DFT results

| formula | symmetry | functional | result |
|---|---|---|---|
| MnCoNi2 | #123 | r2SCAN meta-GGA | density 8.41 g/cm^3; E_coh 4.44 eV/atom; electronic density of states at the Fermi level N(EF) 0.499 per eV per atom |
| K4TiMn2As4 | P-42c | r2SCAN+rVV10 | atomic volume 26 A^3/atom |
| ScSbTe | #129 | r2SCAN+rVV10 | atomic volume 25 A^3/atom |
| Fe2SnBr8 | C2/m | r2SCAN+U+rVV10 | largest atomic magnetic moment 3.84 μB; magnetization 0.00 T; min(E_non-FM) − EFM -21 meV per magnetic atom |
| La2Ir2In | #65 | r2SCAN meta-GGA | net magnetization 0.0 μB/atom |
| CeEu2AuO6 | #2 | r2SCAN meta-GGA | atomic volume 15 A^3/atom |
| LiNb2N4 | Pmm2 | r2SCAN meta-GGA | formation energy from the elements -0.7 eV/atom |
| MgVSiO4 | #74 | r2SCAN+U | net magnetization 0.0 μB/atom |